DFT results

formula; symmetry; case; method; result
PbSnO2; Pmma; sheet, 2 layers; rev-vdW-DF2; theoretical E_g (direct) 1.477 eV
Ag4Pb2SiGeS8; C2; -; MACE-MPA-0 (machine-learned potential); maximum zone-centre phonon frequency ω_max of the modelled cell 500.6 cm-1
Zr2SnGeSi2N8; Pm; -; DFT (PBEsol); "crystal density 4.683 g/cm^3; average nearest-neighbor distance 1.852 angstrom; unit-cell edge length a 8.272 angstrom; cell length b 3.178 angstrom; c lattice constant 8.337 angstrom; angle between the a and c axes of the conventional cell 118.7 deg"
rhombohedral BiFeO3; -; neutral vacancy on the Fe sublattice, 30-atom cell; DFT (PBEsol); "theoretical largest spacing between adjacent energy levels near the Fermi level 0.367 eV; theoretical occupied-unoccupied gap 0.000 eV"